PBE0-D3(BJ)//ωB97X-D3(BJ) gives the gas-phase dissociative ionization e⁻ + InMeF(dmp) → InMeF⁺ + dmp + 2 e⁻ (dmp: 3-dimethylaminopropyl) (remark: not checked against measurements) a 0 K thermochemical threshold energy of 10.35 eV.
r²SCAN-D4//ωB97X-D3(BJ) predicts that the gas-phase dissociative ionization e⁻ + Al(allyl)Me2 → AlMe2 + allyl⁺ + 2 e⁻ (remark: not checked against measurements) has a 0 K thermochemical threshold energy of 10.98 eV.
B2GP-PLYP-D3(BJ)//ωB97X-D3(BJ) predicts that the gas-phase dissociative electron attachment e⁻ + Ta(OH)3 → Ta(OH)2⁻ + OH (remark: not checked against measurements; spin-contaminated) has a 0 K thermochemical threshold energy of 4.96 eV.
r²SCAN-D4//ωB97X-D3(BJ) gives dissociative ionization of gaseous MoOF3 into MoF3 + O⁺ + 2 e⁻ by electron impact (remark: not checked against measurements) a 0 K thermochemical threshold energy of 19.95 eV.